Computed values

[HSE06] Zn2BiI [P4/mmm] (remark: doubtful: it includes the strain energy of another functional's geometry): formation energy per atom = 0.0 eV per atom
[PET-OMat-S (machine-learned potential)] Mn2AlZn [P4/mmm]: formation energy per atom = -0.1 eV per atom
[PET-MAD-S 1.6 (machine-learned potential)] CaInAlF6 [P312]: formation energy per atom = -3.5 eV per atom
[HSE06] BaSrScFeO6 [F-43m] (remark: not the ground state): formation energy per atom = -2.5 eV per atom
[r2SCAN] GeWS2Se2 [P-3m1] (remark: doubtful: it includes the strain energy of another functional's geometry): formation energy per atom = -0.3 eV per atom
[r2SCAN+rVV10] ZrNi2Ge [P63/mmc] (remark: doubtful: it includes the strain energy of another functional's geometry): formation energy per atom = -0.7 eV per atom
[HSE06] MgZnSn2Sb4 [I-4]: formation energy per atom = -0.2 eV per atom
[rVV10] C12Cl8N4S2 [C2/m]: formation energy per atom = 0.2 eV per atom